| Formula | Space group | Method | Remark | Net magnetic moment [μB per atom] |
|---|---|---|---|---|
| hexagonal Dy-Tl compound Dy5Tl3 | P6_3/mcm | GGA-PBE | 4f moments left out | 0.0 |
| CeRhZn | Pnma | GGA-PBE | - | 0.0 |